Relaxed structures from a DFT study of these cases:
- H2 adsorbed on a full inhibitor layer of acetic acid (bound by AcOH + OH* → C2H3O2* + H2O; 3.8 per nm²) on a disordered RuO2 layer on Ru(0001), with 3.8 OH per nm² (a model of ruthenium's native oxide)
- the reaction C2H3O2* + H2 → AcOH + H* at a full inhibitor layer of acetic acid (bound by AcOH + OH* → C2H3O2* + H2O; 3.8 per nm²) on a disordered RuO2 layer on Ru(0001), with 3.8 OH per nm² (a model of ruthenium's native oxide)

They can include metastable forms and reference structures, such as a clean host or a free molecule. Learned potentials proposed many of the starting structures, and made any amorphous part.

A slab (C10H16O39Ru91, net moment 0.5 μB), relaxed in r2SCAN+rVV10 with the first 25 atoms held:
156
Lattice="13.485 0 0 -6.7425 11.6784 0 0 0 27.5" pbc="T T F"
Ru 1.348 0.779 6
Ru 4.045 0.779 6
Ru 6.742 0.779 6
Ru 9.44 0.779 6
Ru 12.136 0.779 6
Ru 0 3.114 6
Ru 2.697 3.114 6
Ru 5.394 3.114 6
Ru 8.091 3.114 6
Ru 10.788 3.114 6
Ru -1.348 5.45 6
Ru 1.348 5.45 6
Ru 4.045 5.45 6
Ru 6.742 5.45 6
Ru 9.44 5.45 6
Ru -2.697 7.786 6
Ru 0 7.786 6
Ru 2.697 7.786 6
Ru 5.394 7.786 6
Ru 8.091 7.786 6
Ru -4.045 10.121 6
Ru -1.348 10.121 6
Ru 1.348 10.121 6
Ru 4.045 10.121 6
Ru 6.742 10.121 6
Ru 5.379 1.566 8.028
Ru -1.356 3.905 8.049
Ru 1.356 3.892 8.027
Ru 6.746 3.86 8.037
Ru 9.422 3.874 8.017
Ru -2.663 6.245 8.026
Ru -0.015 6.247 8.036
Ru 2.723 6.235 8.044
Ru 5.387 6.236 8.039
Ru 8.093 6.266 8.017
Ru -4.045 8.54 8.032
Ru 6.742 8.547 8.027
Ru 1.355 8.569 8.033
Ru -5.389 10.915 8.02
Ru -2.691 10.901 8.042
Ru 0.004 1.544 8.062
Ru 8.109 1.55 8.073
Ru 10.777 1.54 8.071
Ru 2.691 1.562 8.094
Ru 4.054 3.887 8.068
Ru -1.345 8.583 8.099
Ru 4.079 8.58 8.083
Ru -0.034 10.871 8.063
Ru 2.704 10.889 8.096
Ru 5.383 10.913 8.054
Ru 6.787 5.418 10.003
Ru 1.345 5.508 10.028
Ru 9.455 5.453 9.988
Ru -4.059 10.132 10.035
Ru 6.788 10.23 10.041
Ru 6.689 0.743 10.081
Ru 5.452 3.062 10.148
Ru 10.748 3.104 10.055
Ru -0.027 3.186 10.051
Ru 4.098 5.443 10.129
Ru -2.702 7.773 10.138
Ru 0.019 7.788 10.146
Ru 2.783 7.767 10.127
Ru 1.229 10.032 10.139
Ru 1.311 0.803 10.178
Ru 4.056 0.851 10.189
Ru 9.429 0.861 10.223
Ru 12.161 0.85 10.189
Ru 8.084 3.011 10.177
Ru 2.647 3.149 10.176
Ru -1.315 5.46 10.2
Ru 5.426 7.681 10.206
Ru 8.168 7.802 10.178
Ru 4.225 10.042 10.248
Ru -1.369 10.094 10.293
O 2.616 10.741 11.326
O -0.712 4.088 11.76
O 6.942 5.097 11.909
O 9.577 5.107 11.866
O 6.639 0.642 12.016
O 8.933 2.096 11.955
O 1.259 5.837 12.017
O 2.202 3.304 12.09
O 3.042 7.757 12.12
O -2.378 10.189 12.141
O 1.237 1.012 12.171
O 4.051 1.206 12.156
O 11.931 1.181 12.17
O 5.587 7.41 12.216
O 8.385 7.683 12.223
O 4.99 9.997 12.159
Ru -3.965 11.455 12.219
O 4.114 5.195 12.277
Ru 6.732 8.937 12.305
Ru 6.45 11.399 12.272
Ru 4.089 3.159 12.469
Ru 6.969 2.546 12.587
Ru -0.162 7.259 12.605
Ru 1.782 9.161 12.566
Ru -2.16 5.396 12.71
Ru -2.904 8.198 12.77
O -5.443 10.329 12.765
Ru -0.482 10.538 12.838
Ru 0.733 4.239 13.106
Ru 8.268 5.825 13.128
Ru 5.791 5.772 13.276
Ru 2.716 6.266 13.273
O 5.641 3.629 13.5
O -1.191 8.629 13.5
O 10.972 3.665 13.68
O 8.158 3.888 13.678
O 1.152 10.432 13.735
O -0.52 5.646 13.762
O -3.352 6.528 13.765
O 1.33 7.672 13.781
H -3.844 8.975 13.789
Ru 11.842 1.939 14.044
Ru 9.454 2.489 13.986
O 0.059 2.725 13.994
O 6.11 11.627 14.346
O 10.272 0.844 14.376
O 7.504 1.532 14.367
O 3.404 2.814 14.501
O 7.155 6.458 14.484
O 6.16 9.394 14.505
O 5.842 0.054 14.643
O 4.306 6.505 14.55
O 2.142 4.683 14.675
C 5.853 10.508 14.968
C 6.845 0.669 15.071
C 2.654 3.571 15.134
C 4.242 7.179 15.719
O 9.606 3.016 15.95
O 3.315 7.917 15.948
O 11.791 2.491 16.033
H 4.157 10.231 16.176
C 5.176 10.608 16.295
H 1.511 11.466 16.324
C 7.368 0.42 16.446
H 1.146 2.961 16.446
H 6.223 7.499 16.381
C 10.731 2.966 16.532
C 2.211 3.204 16.511
H 5.674 5.858 16.632
H 5.153 11.637 16.646
C 5.36 6.9 16.676
H 7.68 1.352 16.915
H 2.766 2.348 16.884
H 5.679 9.959 17.011
H -0.111 11.566 17.041
H 2.311 4.066 17.17
H 5.037 7.175 17.677
H -2.385 4.575 17.831
C 10.809 3.526 17.918
H 9.84 3.477 18.406
H 11.57 3.006 18.496
